Computed values

formula & symmetry & method & remark & r2SCANh band gap [eV] & minimum direct gap minus fundamental gap from r2SCANh [eV] \\
\hline
O3PrRu & Pnma & r2SCANh & 4f levels left out & 1.26 & 0.03 \\